Calculated properties

We ran HSE06 on Ag2Pd5Ta in #69 and found that its density of electronic states g(E) within roughly 0.4 eV on either side of the Fermi level is 0.324 states/eV per atom.
When a neutral Cu vacancy in Y2AuCuSi2 in P-6m2 (24-atom cell) is calculated with HSE06, the density of electronic states g(E) within roughly 0.4 eV on either side of the Fermi level is 0.251 states/eV per atom.
We ran HISS on an Ag substitutional on Ir in NiIr2La2 in #12 (sublattice concentration 1/12) and found that its density of electronic states g(E) within roughly 0.4 eV on either side of the Fermi level is 0.432 states/eV per atom.
When a Pb substitutional on In (next to 3 Ag and 9 In) in SnIn4Ag3 in #156 (sublattice concentration 1/16) is calculated with r2SCAN+rVV10+SOC (remark: doubtful), the density of electronic states g(E) within roughly 0.4 eV on either side of the Fermi level is 0.363 states/eV per atom.